Calculations on the (0 0 1) face of monoclinic K₂PuCl₆ (C2/m, No. 12) (12.0 Å thick film) with HISS yield a largest spin moment on one atom of 3.913 μB. With HSE06, we obtain for a film, in (100) orientation, of Sr₂NiO₃Cl (thickness ~8 Å, Mn replacing the outermost Ni atoms) a largest spin moment on one atom of 2.992 μB. Calculations on the (1 1 0) face of cubic K₃ReH₆ (Fm3̄m, No. 225) (9.0 Å thick film) with TASK yield a largest spin moment on one atom of 1.908 μB. With optPBE-vdW, we obtain for rhombohedral H₄MnAs₃NS₆ (R3, No. 146) a largest spin moment on one atom of 4.255 μB. Calculations on the (0 1 0) face of triclinic Cu₃Nb₂O₈ (P1̄, No. 2) (4.8 Å thick film) with r²SCAN (remark: not the ground state) yield a largest spin moment on one atom of 0.671 μB. Calculations on a neutral missing I atom (v_I) (site 2 of 3) in monoclinic CsBe₂I₅ (C2, No. 5) (32-atom simulation cell) with PBEsol (remark: doubtful) yield a largest spin moment on one atom of 0.302 μB. With PBEsol, we obtain for the (0 0 1) face of monoclinic Na₂Li₂IrO₄ (C2/m, No. 12) (12.0 Å thick film) a largest spin moment on one atom of 0.516 μB. With PBEsol, we obtain for the (1 1 0) face of tetragonal VRu₃Si₂ (P4/mmm, No. 123) (8.2 Å thick film) (remark: doubtful) a largest spin moment on one atom of 0.000 μB. With r2SCAN+rVV10, we obtain for monoclinic MoGaO₃ (C2/c, No. 15) (remark: not the ground state) a largest spin moment on one atom of 1.977 μB. Calculations on a Co-on-In substitution (Co_In) in chalcopyrite silver indium disulfide (I4̄2d, No. 122) (1 of 8 replaced) with r²SCAN yield a largest spin moment on one atom of 2.505 μB. With HSE06, we obtain for a Fe-on-Rh substitution (Fe_Rh) in cubic Rh₃Pt (Pm3̄m, No. 221) (1 of 24 replaced) a largest spin moment on one atom of 3.766 μB. With HSE06, we obtain for the (101̄0) face of trigonal Mn₂AlO₆ (P3̄1m, No. 162) (4.1 Å thick film) a largest spin moment on one atom of 2.982 μB.